First-principles data

At the r2SCAN meta-GGA level, B₆P (R3̄m) shows an electron effective mass m_n* (density of states) of 0.98 m_0, a 300 K effective density of conduction-band states N_C of 2.4e+19 per cm³, an energy separation between the two lowest conduction bands of 1.30 eV, a hole effective mass of 0.72 m_0, a density of states effective mass of holes of 1.9 m_0 and a valence band effective density of states N_v at 300 K of 6.5e+19 per cm³.
According to r2SCAN+U+rVV10, KVCl4 (I41/amd) has an electron effective mass m_n* (density of states) of 5.9 m_0, a 300 K effective density of conduction-band states N_C of 3.6e+20 per cm³, an energy of the next same-spin conduction band above the lowest conduction band of 0.00 eV, a separation between the spin-up and spin-down conduction band minima of 0.93 eV, a hole effective mass of 11 m_0 and a density of states effective mass of holes of 7.6 m_0.
According to r2SCAN+U, K₆Fe₂O₅ (Cm) has an electron effective mass m_n* (density of states) of 0.72 m_0, a 300 K effective density of conduction-band states N_C of 1.5e+19 per cm³, an energy of the next same-spin conduction band above the lowest conduction band of 0.86 eV, a density of states effective mass of holes of 17 m_0, a valence band effective density of states N_v at 300 K of 1.8e+21 per cm³ and a spacing between the uppermost valence band and the next one of like spin of 0.01 eV.
According to r2SCAN+rVV10, K₂TlRuBr₆ (P1̄) has an electron effective mass m_n* (density of states) of 2.1 m_0, a 300 K effective density of conduction-band states N_C of 7.8e+19 per cm³, an energy of the next same-spin conduction band above the lowest conduction band of 0.74 eV, a hole effective mass of 3.2 m_0, a density of states effective mass of holes of 3.1 m_0 and a valence band effective density of states N_v at 300 K of 1.4e+20 per cm³.
At the r2SCAN+rVV10 level, K₂LiUTe₄ (P2/m) shows an electron effective mass m_n* (density of states) of 4.9 m_0, a 300 K effective density of conduction-band states N_C of 2.7e+20 per cm³, an energy of the next same-spin conduction band above the lowest conduction band of 0.05 eV, a hole effective mass of 2.6 m_0, a density of states effective mass of holes of 5.5 m_0 and a valence band effective density of states N_v at 300 K of 3.3e+20 per cm³.
According to r2SCAN+rVV10, RbAcTiS4 (P21/m) has an electron effective mass m_n* (density of states) of 3.9 m_0, a 300 K effective density of conduction-band states N_C of 1.9e+20 per cm³, an energy separation between the two lowest conduction bands of 0.13 eV, a hole effective mass of 1.4 m_0, a density of states effective mass of holes of 3.0 m_0 and a valence band effective density of states N_v at 300 K of 1.3e+20 per cm³.
According to r2SCAN+U, ScCr₂VO₆ (R3) has an electron effective mass m_n* (density of states) of 14 m_0, a 300 K effective density of conduction-band states N_C of 1.2e+21 per cm³, an energy of the next same-spin conduction band above the lowest conduction band of 0.62 eV, a separation between the spin-up and spin-down conduction band minima of 0.60 eV, a hole effective mass of 11 m_0 and a density of states effective mass of holes of 13 m_0.
According to r2SCAN meta-GGA, Bi₂Cu₅B₄O₁₄ (P1̄) has an electron effective mass m_n* (density of states) of 8.9 m_0, a 300 K effective density of conduction-band states N_C of 6.6e+20 per cm³, an energy of the next same-spin conduction band above the lowest conduction band of 0.09 eV, a separation between the spin-up and spin-down conduction band minima of 0.04 eV, a hole effective mass of 5.8 m_0 and a density of states effective mass of holes of 9.1 m_0.
At the r2SCAN+U level, NiThF₆ (Fm3̄m) shows an electron effective mass m_n* (density of states) of 44 m_0, a 300 K effective density of conduction-band states N_C of 7.2e+21 per cm³, an energy of the next same-spin conduction band above the lowest conduction band of 0.00 eV, a hole effective mass of 20 m_0, a density of states effective mass of holes of 37 m_0 and a valence band effective density of states N_v at 300 K of 5.6e+21 per cm³.
At the r2SCAN meta-GGA level, La20Cu9O40 (P-1) shows an electron effective mass m_n* (density of states) of 6.6 m_0, a 300 K effective density of conduction-band states N_C of 4.3e+20 per cm³, an energy of the next same-spin conduction band above the lowest conduction band of 0.00 eV, a hole effective mass of 6.9 m_0, a density of states effective mass of holes of 8.2 m_0 and a valence band effective density of states N_v at 300 K of 5.9e+20 per cm³.
At the r2SCAN+rVV10 level, C₂₆H₃₂N₆NiO₈ (P1̄) shows an electron effective mass m_n* (density of states) of 7.3 m_0, a 300 K effective density of conduction-band states N_C of 4.9e+20 per cm³, an energy of the next same-spin conduction band above the lowest conduction band of 0.31 eV, a separation between the spin-up and spin-down conduction band minima of 0.32 eV, a hole effective mass of 2.9 m_0 and a density of states effective mass of holes of 2.7 m_0.
According to r2SCAN meta-GGA, Li₃B₅O₈(OH)₂ (P4₁2₁2) has an electron effective mass m_n* (density of states) of 0.65 m_0, a 300 K effective density of conduction-band states N_C of 1.3e+19 per cm³, an energy separation between the two lowest conduction bands of 0.39 eV, a hole effective mass of 25 m_0, a density of states effective mass of holes of 20 m_0 and a valence band effective density of states N_v at 300 K of 2.2e+21 per cm³.
At the r2SCAN+U level, Cs₃CeAc₂O₆ (C2/m) shows an electron effective mass m_n* (density of states) of 0.89 m_0, a 300 K effective density of conduction-band states N_C of 2.1e+19 per cm³, an energy of the next same-spin conduction band above the lowest conduction band of 0.92 eV, a separation between the spin-up and spin-down conduction band minima of 0.02 eV, a density of states effective mass of holes of 18 m_0 and a valence band effective density of states N_v at 300 K of 1.9e+21 per cm³.
According to r2SCAN+rVV10, C₂₆H₄₀O₂ (P1̄) has an electron effective mass m_n* (density of states) of 6.6 m_0, a 300 K effective density of conduction-band states N_C of 4.3e+20 per cm³, an energy separation between the two lowest conduction bands of 0.35 eV, a hole effective mass of 5.2 m_0, a density of states effective mass of holes of 4.8 m_0 and a valence band effective density of states N_v at 300 K of 2.7e+20 per cm³.
According to r2SCAN+rVV10, C₁₃H₁₄N₂O₃ (P1̄) has an electron effective mass m_n* (density of states) of 6.6 m_0, a 300 K effective density of conduction-band states N_C of 4.3e+20 per cm³, an energy separation between the two lowest conduction bands of 0.05 eV, a hole effective mass of 3.0 m_0, a density of states effective mass of holes of 5.8 m_0 and a valence band effective density of states N_v at 300 K of 3.5e+20 per cm³.
At the r2SCAN+rVV10 level, CrC₃N₃H₆S₆ (R3̄) shows an electron effective mass m_n* (density of states) of 4.0 m_0, a 300 K effective density of conduction-band states N_C of 2e+20 per cm³, an energy of the next same-spin conduction band above the lowest conduction band of 0.00 eV, a separation between the spin-up and spin-down conduction band minima of 0.50 eV, a hole effective mass of 3.6 m_0 and a density of states effective mass of holes of 3.6 m_0.
At the r2SCAN+rVV10 level, Ba2CaGa2P4 (C2/m) shows an electron effective mass m_n* (density of states) of 0.54 m_0, a 300 K effective density of conduction-band states N_C of 1e+19 per cm³, an energy separation between the two lowest conduction bands of 0.82 eV, a hole effective mass of 0.72 m_0, a density of states effective mass of holes of 2.5 m_0 and a valence band effective density of states N_v at 300 K of 1e+20 per cm³.
According to r2SCAN+U+rVV10, V(BF₄)₂ (C2/m) has an electron effective mass m_n* (density of states) of 28 m_0, a 300 K effective density of conduction-band states N_C of 3.8e+21 per cm³, an energy of the next same-spin conduction band above the lowest conduction band of 0.13 eV, a separation between the spin-up and spin-down conduction band minima of 0.93 eV, a hole effective mass of 49 m_0 and a density of states effective mass of holes of 15 m_0.
At the r2SCAN+rVV10 level, C16H13CuIN2P (P-1) shows an electron effective mass m_n* (density of states) of 7.3 m_0, a 300 K effective density of conduction-band states N_C of 5e+20 per cm³, an energy separation between the two lowest conduction bands of 0.09 eV, a density of states effective mass of holes of 16 m_0, a valence band effective density of states N_v at 300 K of 1.6e+21 per cm³ and a VB1–VB2 splitting of 0.02 eV.
At the r2SCAN+rVV10 level, C10H8N8Pt (C2/c) shows an electron effective mass m_n* (density of states) of 18 m_0, a 300 K effective density of conduction-band states N_C of 2e+21 per cm³, an energy separation between the two lowest conduction bands of 0.00 eV, a hole effective mass of 24 m_0, a density of states effective mass of holes of 18 m_0 and a valence band effective density of states N_v at 300 K of 1.9e+21 per cm³.
At the r2SCAN+U+rVV10 level, K₂CoBr₄ (P2₁/m) shows an electron effective mass m_n* (density of states) of 14 m_0, a 300 K effective density of conduction-band states N_C of 1.3e+21 per cm³, an energy of the next same-spin conduction band above the lowest conduction band of 0.00 eV, a hole effective mass of 7.2 m_0, a density of states effective mass of holes of 5.9 m_0 and a valence band effective density of states N_v at 300 K of 3.6e+20 per cm³.
According to r2SCAN+U, (NH₄)₂NaVF₆ (C2/m) has an electron effective mass m_n* (density of states) of 11 m_0, a 300 K effective density of conduction-band states N_C of 9.1e+20 per cm³, an energy of the next same-spin conduction band above the lowest conduction band of 1.81 eV, a separation between the spin-up and spin-down conduction band minima of 1.25 eV, a hole effective mass of 31 m_0 and a density of states effective mass of holes of 14 m_0.
At the r2SCAN+rVV10 level, Cs₃Tl₃CdBr₈ (R3̄m) shows an electron effective mass m_n* (density of states) of 0.79 m_0, a 300 K effective density of conduction-band states N_C of 1.7e+19 per cm³, an energy separation between the two lowest conduction bands of 0.44 eV, a hole effective mass of 1.7 m_0, a density of states effective mass of holes of 2.4 m_0 and a valence band effective density of states N_v at 300 K of 9.4e+19 per cm³.
According to r2SCAN+rVV10, YBiOS₂ (P4/nmm) has an electron effective mass m_n* (density of states) of 0.97 m_0, a 300 K effective density of conduction-band states N_C of 2.4e+19 per cm³, an energy separation between the two lowest conduction bands of 0.00 eV, a hole effective mass of 0.17 m_0, a density of states effective mass of holes of 1.1 m_0 and a valence band effective density of states N_v at 300 K of 2.7e+19 per cm³.
At the r2SCAN+rVV10 level, Bi₆MnSe₁₀ (R3̄m) shows an electron effective mass m_n* (density of states) of 0.22 m_0, a 300 K effective density of conduction-band states N_C of 2.6e+18 per cm³, an energy of the next same-spin conduction band above the lowest conduction band of 0.08 eV, a separation between the spin-up and spin-down conduction band minima of 0.01 eV, a hole effective mass of 0.85 m_0 and a density of states effective mass of holes of 0.74 m_0.
According to r2SCAN+rVV10, K₂TeI₆ (P2₁/c) has an electron effective mass m_n* (density of states) of 0.97 m_0, a 300 K effective density of conduction-band states N_C of 2.4e+19 per cm³, an energy separation between the two lowest conduction bands of 0.00 eV, a hole effective mass of 1.6 m_0, a density of states effective mass of holes of 2.4 m_0 and a valence band effective density of states N_v at 300 K of 9.1e+19 per cm³.
At the r2SCAN meta-GGA level, In₂Ga₄O₉ (P3̄c1) shows an electron effective mass m_n* (density of states) of 0.23 m_0, a 300 K effective density of conduction-band states N_C of 2.7e+18 per cm³, an energy separation between the two lowest conduction bands of 1.42 eV, a hole effective mass of 4.1 m_0, a density of states effective mass of holes of 13 m_0 and a valence band effective density of states N_v at 300 K of 1.2e+21 per cm³.
At the r2SCAN+rVV10 level, Fr₂KTbI₆ (Fm3̄m) shows an electron effective mass m_n* (density of states) of 5.3 m_0, a 300 K effective density of conduction-band states N_C of 3.1e+20 per cm³, an energy separation between the two lowest conduction bands of 0.00 eV, a hole effective mass of 1.6 m_0, a density of states effective mass of holes of 6.2 m_0 and a valence band effective density of states N_v at 300 K of 3.9e+20 per cm³.
At the r2SCAN meta-GGA level, Li₃SbS₄ (I4̄2m) shows an electron effective mass m_n* (density of states) of 1.9 m_0, a 300 K effective density of conduction-band states N_C of 6.4e+19 per cm³, an energy separation between the two lowest conduction bands of 1.03 eV, a hole effective mass of 1.8 m_0, a density of states effective mass of holes of 6.2 m_0 and a valence band effective density of states N_v at 300 K of 3.9e+20 per cm³.
At the r2SCAN meta-GGA level, KHoP4O12 (C2/c) shows an electron effective mass m_n* (density of states) of 0.52 m_0, a 300 K effective density of conduction-band states N_C of 9.3e+18 per cm³, an energy separation between the two lowest conduction bands of 0.71 eV, a hole effective mass of 9.0 m_0, a density of states effective mass of holes of 11 m_0 and a valence band effective density of states N_v at 300 K of 9.6e+20 per cm³.
At the r2SCAN meta-GGA level, RbFeNbS₃ (P2₁/m) shows an electron effective mass m_n* (density of states) of 1.7 m_0, a 300 K effective density of conduction-band states N_C of 5.6e+19 per cm³, an energy of the next same-spin conduction band above the lowest conduction band of 0.16 eV, a hole effective mass of 0.78 m_0, a density of states effective mass of holes of 2.0 m_0 and a valence band effective density of states N_v at 300 K of 6.9e+19 per cm³.
At the r2SCAN+rVV10 level, Cu2MoSe4 (I-42m) shows an electron effective mass m_n* (density of states) of 2.1 m_0, a 300 K effective density of conduction-band states N_C of 7.5e+19 per cm³, an energy separation between the two lowest conduction bands of 0.00 eV, a hole effective mass of 0.95 m_0, a density of states effective mass of holes of 1.5 m_0 and a valence band effective density of states N_v at 300 K of 4.7e+19 per cm³.